SrCaPd2Si2 in P4mm | HSE12s+SOC | DOS near E<sub>F</sub> (about ±0.2 eV) 0.557 states/eV per atom
NbCrCo in #74 | PBEsol | frequency of the lowest Γ-point optical mode (negative values denote imaginary frequencies) 119.6 cm⁻¹
Ta3Zr5 in P4/mmm, on the lattice of Ta3Nb5 | r²SCAN+D3(BJ)+SOC | DOS near E<sub>F</sub> (about ±0.2 eV) 1.448 states/eV per atom
Pb<sub>2</sub>Cd<sub>3</sub>STe<sub>4</sub> in #160 | HSE06 | theoretical bandgap energy 1.59 eV
Sn<sub>3</sub>SSe<sub>5</sub> in #156 | r²SCAN+rVV10 (remark: without LO-TO splitting) | highest-frequency Γ mode without LO–TO splitting 315 cm⁻¹
Ti2Pt2Cu2InAl in P-4m2 | PBEsol | ΔE<sub>f</sub> -0.61 eV/atom
Sr<sub>2</sub>IrRhN<sub>2</sub> in #47 | PBEsol (remark: without LO-TO splitting) | highest-frequency Γ mode without LO–TO splitting 870 cm⁻¹
Al<sub>6</sub>P<sub>2</sub>As<sub>3</sub>Sb in #115 | AK13 (remark: doubtful) | harmonic mean of the directional hole effective masses 0.501 mₑ
Ir<sub>6</sub>Cd<sub>3</sub>Al<sub>2</sub>Ga in #65 | LDA (remark: doubtful: it includes the strain energy of another functional's geometry) | enthalpy of mixing ΔH<sub>mix</sub> from the P4/mmm end members Ir<sub>2</sub>CdAl and Ir<sub>2</sub>CdGa 0.323 meV per atom
BaSrBi<sub>2</sub>O<sub>2</sub>S<sub>3</sub> in #8 | HSE06 | ΔE<sub>f</sub> -1.58 eV/atom
K<sub>4</sub>LiI<sub>5</sub> in #166 | PBEsol | theoretical minimum vertical band gap 3.775 eV
Ca2SnSe3 in P-3m1 | HSE06 | ΔE<sub>f</sub> -1.58 eV/atom
Hf<sub>2</sub>TiN<sub>2</sub> in #166 | PBEsol | frequency of the lowest Γ-point optical mode (negative values denote imaginary frequencies) 82.88 cm⁻¹ | ρ<sub>ab</sub> (phonon-limited, 300 K) 88.05 μΩ-cm | c-axis ρ<sub>e</sub>-ph at 300 K 54.09 μΩ-cm | electron-phonon mass enhancement parameter λ 0.351 | electronic mean free path at T = 300 K 3.810 nm
Ta<sub>2</sub>TiWC<sub>2</sub> in #156 | r²SCAN (remark: doubtful) | ρ<sub>ab</sub> (phonon-limited, 300 K) 38.46 μΩ-cm | c-axis ρ<sub>e</sub>-ph at 300 K 74.92 μΩ-cm | electron-phonon mass enhancement parameter λ 0.156 | electronic mean free path at T = 300 K 12.19 nm
TlGa<sub>2</sub>AlAs<sub>4</sub> in #121 | GFN1-xTB (tight binding) | single-crystal elastic constant C44 28.91 GPa | ν<sub>H</sub> 0.299 | v<sub>L</sub> (polycrystal) 3.847 km s⁻¹ | polycrystalline transverse sound velocity 2.059 km s⁻¹ | Debye temperature from elastic constants 231.8 K
WPd<sub>3</sub> in #139 | AM05 | volume per atom 14.4 Å³/atom